DFT results

When ordered In₀.₈₇₅Ga₀.₁₂₅ (Cmmm) (-0.75% uniaxial strain along [100]) is calculated with DFT (PBE), the lattice constant a is 6.422 Å, the lattice constant b is 9.765 Å, the lattice constant c is 6.723 Å, the density is 6.880 g/cm³, the mean distance to the nearest neighbour is 3.211 Å and the shortest distance from In to its first shell of neighbours is 3.211 Å. We ran WC on Cd4HgZnS6 (Cm) (remark: doubtful: it includes the strain energy of another functional's geometry) and found that its formation energy is -0.6 eV per atom. When Li6Cl5I (Cmmm) is calculated with DFT (PBEsol), the mean electron effective mass is 0.43 electron masses. When PbGeC2 (P-4m2) (-1% uniaxial strain along [110]) is calculated with DFT (PBE), the energy relative to the unstrained cell is 0.726 meV/atom and the uniaxial stress, positive in tension is -1.478 GPa.